Calculated properties

Task: estimate the CCSD(T)//ωB97X-D3(BJ) result for the gas-phase ion-pair formation e⁻ + Zr(NH2)(NMe2) → Zr(NMe2)⁺ (rearranged) + NH2⁻ + e⁻ (remark: not checked against measurements; a ground state's spin is unsure).
Answer: 0 K thermochemical limit for the reaction 9.36 eV

Q: What does DFT-HSE06 give for B incorporated on the Si sublattice complexed with C incorporated on the N sublattice in beta-silicon nitride (charge +1, spin 1/2, on the N site with 3 Si at a mean 1.73 Å, about C1 symmetry, nucleus: Si with 4 N at 1.70 to 1.91 Å, 2.71 Å from the atom with the most spin) (remark: the isotropic part lacks core polarization)?
A: The isotropic hyperfine constant a(²⁹Si) is -20.3 MHz and the silicon-29 dipolar hyperfine coupling constant (A∥ − A$_{iso}$)/2 is -2.10 MHz.

Task: estimate the HISS result for C incorporated on the Si sublattice complexed with a Si vacancy in zinc blende Si$_{0.5}$Ge$_{0.5}$ (alloy with ordered site occupancy, spin-only moment 1 μ_B at charge state +1, 0 μ_B at charge state 0) (remark: the same atoms are lower as another defect; the spin is unsure; may be a broken-symmetry spin state; such values missed their lab check).
Answer: Franck–Condon relaxation energy in charge state +1 after a vertical transition from charge state 0 0.10 eV, dimensionless Huang–Rhys coupling constant S for the defect relaxing in charge state +1 from its charge 0 geometry 6.5, effective vibrational quantum ħΩ at charge +1 along the generalized coordinate Q between charge states +1 and 0 15 meV, Franck–Condon relaxation energy in charge state 0 after a vertical transition from charge state +1 0.10 eV, dimensionless Huang–Rhys coupling constant S for the defect relaxing in charge state 0 from its charge +1 geometry 6.8 and effective vibrational quantum ħΩ at charge 0 along the generalized coordinate Q between charge states +1 and 0 15 meV

Q: What does LAK give for Rh3In2S2 in R-3m (r2SCAN structure)?
A: The G/A (ballistic) across (0001) is 0.332 ×10¹⁵ S/m², the G/A (ballistic) across (10-10) is 0.363 ×10¹⁵ S/m², the G/A (ballistic) across (11-20) is 0.364 ×10¹⁵ S/m² and the G/A (ballistic) across (10-11) is 0.373 ×10¹⁵ S/m².